DFT results

AuPdSrGe2 in I-4m2, No. 119 | r2SCAN | absorption of a small sphere in water (400 to 700 nm) 22 μm²/μm³ | absorption of a small sphere in water (700 to 1350 nm) 8.6 μm²/μm³
NiCuS2 in I-42d, No. 122 | r2SCAN | absorption of a small sphere in water (400 to 700 nm) 50 μm²/μm³ | absorption of a small sphere in water (700 to 1350 nm) 4.6 μm²/μm³
ZnCoMo in I4mm, No. 107 | r2SCAN | absorption of a small sphere in water (400 to 700 nm) 9.7 μm²/μm³ | absorption of a small sphere in water (700 to 1350 nm) 4.2 μm²/μm³
Ti3Te2 in I4/mmm | r2SCAN+rVV10 | absorption of a small sphere in water (400 to 700 nm) 12 μm²/μm³ | absorption of a small sphere in water (700 to 1350 nm) 4.9 μm²/μm³